With r2SCAN, we obtain for Mn2HfWO8 in Cmmm (remark: not the ground state) a volume of 11.4 Å³ per atom. With r2SCAN, we obtain for Zr2NiZn3 in P6_3/mmc a calculated band gap of 0.00 eV. Calculations on neutral interstitial Ga in TiMnGaC in P6_3mc (32-atom simulation cell) with r2SCAN (remark: doubtful) yield a net spin moment of the cell of 20.96 μB. With PBEsol, we obtain for V substituting for Cu in 2H-YCuO2 in P63/mmc (1 in 8) a net spin moment of the cell of 2 μB and a largest spin moment on one atom of 1.391 μB. With rigid-ion Morse (force field), we obtain for Li2SrO2 in P-3m1 an elastic constant C44 of 53.24 GPa, a Poisson's ratio (Hill average) of 0.281, a longitudinal speed of sound in a polycrystal of 6.234 km/s, a transverse speed of sound in a polycrystal of 3.442 km/s and an elastic Debye temperature of 502.5 K. Calculations on P substituting for Te (3-fold site) in Sn2Te3 in R-3m (1 in 21) with HSE06 (remark: doubtful) yield a density of states within about 0.4 eV of the Fermi level of 0.348 states/eV per atom. Calculations on AlIn2GaN4 in I-4 with PBEsol yield a bulk modulus of 163 GPa. Calculations on the (010) surface of RbO2F2 in C2/m (8.8 Å film) with v2-sregTM yield an electron affinity of 5.27 eV. Calculations on a neutral In-on-Ni antisite in Ni4CuIn in F-43m (24-atom cell, from the pure elements) with HSE06 (remark: not the ground state; doubtful: it includes the strain energy of another functional's geometry) yield a formation energy of 0.72 eV. With PBEsol, we obtain for the (110) surface of TaFe in Pm-3m (6.4 Å film) a surface energy of 2.60 J/m². With LDA, we obtain for a Bi dopant on an In site in wurtzite InAs in P6_3mc (1 of 18 replaced) (remark: doubtful: it includes the strain energy of another functional's geometry) a substitution energy of 1.45 eV. Calculations on a neutral O vacancy (3-fold site) in LuAlO3 in Imma (40-atom supercell, referenced to the pure elements) with HSE06 (remark: doubtful: it includes the strain energy of another functional's geometry) yield a formation energy of 6.77 eV.